crystal  system  theory  distance from the H atom to its nearest neighbour, Ga (charge +2) [Å]  displacement of the H atom from the lattice site (charge +2) [Å]  distance from the H atom to its nearest neighbour, Ga (charge 0) [Å]  displacement of the H atom from the lattice site (charge 0) [Å]
wurtzite gallium nitride  substitutional H on the N site  r2SCAN  2.06  0.07  1.63  1.20